crystal	symmetry	case	functional	remark	result
amorphous Ta2O5 with 4.7 OH per nm², carrying the product of Mo(CO)6 → Mo(CO)5* + CO	-	reaction Mo(CO)5* + H2 → Mo(CO)5(H2) (which leaves the surface), 1.27 nm² cell, gas at 10 Pa	transition-state theory on r2SCAN+rVV10	not checked against measurements; one patch of a glass that a learned potential made; the slab has a lower form	Arrhenius activation energy referenced to the adsorbed state at 250 °C 0.78 eV; log₁₀ of the Arrhenius prefactor for the surface reaction starting from the adsorbed state, in s⁻¹, at 250 °C 12.8; log10 of the first-order rate constant for reaction of the adsorbed species, in s⁻¹, at 250 °C 5.3; log10 k_r (reverse reaction, k_r in s⁻¹) at 250 °C 9.7; E_a,des of the gaseous product at 250 °C (Arrhenius) 0.68 eV; log10 of the pre-exponential factor for product desorption in s⁻¹ at 250 °C 18.2
α-quartz SiO2	P3221	interstitial Fe, net spin 3 μB at charge -1 and 2 μB at charge -2, in a metastable form at charge -2	HISS	such values missed their lab check	vertical photoionization energy for electron emission from charge state -2 2.36 eV; vertical emission energy for radiative capture of a hole by the defect in charge state -2 6.62 eV
carbon-depositing step CCO* → CO* + C* on the (0001) face of ruthenium	-	-	RPBE//rev-vdW-DF2	-	reaction barrier measured from the adsorbed reactant 0.44 eV
gaseous GaMe2Et	-	name: ethyldimethylgallium	ωB97X-D3(BJ)	-	center–ligand internuclear distance R(Ga–C) 1.976 Å; smallest angle between two Ga–C bonds at the same Ga atom 119 degrees; maximum bond angle θ(C-Ga-C) 121 degrees